crystal & system & theory & remark & shortest Hf–O bond length [angstrom] & longest Hf–O bond length [angstrom] & surface–adsorbate Hf–S bond length [angstrom] \\
\hline
bare, unpassivated (-111) surface of the monoclinic polymorph of HfO2 & surface Hf atom (bonded to 6 O, and to S of the adsorbate; 1.3 Å below the adsorbate-free surface's top heavy atom) beside reacted EtSH (split into C2H5S (on Hf) and H (on O)), surface coverage 0.76 nm⁻² & r2SCAN+rVV10 & other products may be lower & 2.06 & 2.26 & 2.56 \\